Calculated properties

CaBi4O6Br2 [I4/mmm] was studied in HSE06+D3(BJ) (remark: doubtful), where its calculated smallest direct gap equals 0.923 eV.
Within PET-OMAD-S (machine-learned potential), SrZn4Sn [F-43m] is found to have an elastic constant C11 of 54.13 GPa, an elastic constant C12 of 48.97 GPa and an elastic constant C44 of -9.11 GPa.
Within optB88-vdW, K2TaNbO6 [Cm] (+2% uniaxial strain along [001], other dimensions held) is found to have a mean electron effective mass of 0.66 m_e.
Within PET-OMAD-S (machine-learned potential), MgZn5O6 [C222] (+1.6% biaxial strain parallel to (010), zero out-of-plane strain) is found to have an energy relative to the unstrained cell of 5.231 meV/atom and a mean in-plane stress, positive in tension of 4.320 GPa.
In experiments on C (diamond, Fd-3m), the band gap is 5.5 eV (298 K). BC8 C was studied in HSE06@PBE, where its calculated band gap equals 3.64 eV.
ordered Zr0.5Ti1.5B [P-1] ((100) biaxial strain, ε = +1.5%) was studied in r²SCAN, where its volume equals 14.3 Å³/atom.
Within AFQMC, CuAlS2 [R-3m] is found to have a cohesive energy of 4.223 eV/atom.
Within PET-OMat-S (machine-learned potential), Fe2CoNi3 [P2/m] is found to have a formation energy of -0.05 eV/atom.
ordered Cd0.8Mg0.2Se0.1S0.1Te0.8 [P1] (pressure: 1.5 GPa) was studied in r²SCAN, where its mean electron effective mass equals 0.13 m_e.
Within r²SCAN+D3(BJ), Ga4NAs3 [P3m1] is found to have a density of states within about 0.2 eV of the Fermi level of 0.059 states/eV per atom.
Within r²SCAN, MgTaRuCu [F-43m] is found to have an elastic constant C44 of 84.81 GPa, a Poisson's ratio (Hill average) of 0.356, a longitudinal speed of sound in a polycrystal of 4.913 km/s, a transverse speed of sound in a polycrystal of 2.324 km/s and an elastic Debye temperature of 315.7 K.
In the lab, As2O3 (claudetite) at ambient pressure shows a refractive index of 1.92 (biaxial crystal). Within PBEsol, As2O3 [P63mc] (at 12 GPa) is found to have an onset of strong absorption (10 per μm) of 2.662 eV, a reflectance at 589 nm of 31.19 %, a refractive index at 589 nm of 3.514, an extinction coefficient at 589 nm of 0.223, a refractive index at 193 nm of 2.243 and an extinction coefficient at 193 nm of 2.252.